Calculated properties

r2SCAN+U predicts that a neutral Ba vacancy in BaV4O9 (P2/c, No. 13) (barium-rich environment) has a formation energy of 7.86 eV.